Calculated properties

a-InGaZnO4 at a low density of 4.75 g/cm³, Zn atom (neighbours O at 1.90, 1.94, 1.95 and 2.25 Å; nearest metal Ga at 3.06 Å; 2.4 Å from the defect) at interstitial H (charge +1; as a hydroxyl; nearest metals Zn at 2.4 Å, Zn at 2.4 Å, Ga at 2.7 Å, In at 2.9 Å and Zn at 3.4 Å) / LAK ΔSCF on r2SCAN geometries (remark: not checked against measurements; a learned potential made the glass; without the cell's charged background, about 0.2 eV higher per unit of positive charge) / core-level Zn 2p binding-energy shift (relative to its element's mean in the defect-free film) 0.21 eV